At the RPBE level, Co at the coincidence interface of Ir(111) with O-terminated α-quartz SiO2(0001) (one solute atom per 0.83 nm², matched at 13:4 surface cells, rotated by 13.9°, SiO2 strained by -0.4% and -0.4%) (remark: the same calculation in r2SCAN missed its lab check; an idealized interface, with no sites tried inside the SiO2; the partner has distorted; the fracture surfaces are metastable; the bare oxygen-rich face may have a lower form) shows a Rice-Wang change in the work of separation per solute atom (negative if embrittling) (solute on the Ir fracture surface) of 0.00 eV.